magnesium beryllium cadmium telluride Mg4BeCdTe6 (space group No. 8)
functional: DFT-LDA
remark: doubtful: it includes the strain energy of another functional's geometry
E_mix (ref. Be5CdTe6 and Mg5CdTe6, both P31m): 13.51 meV atom⁻¹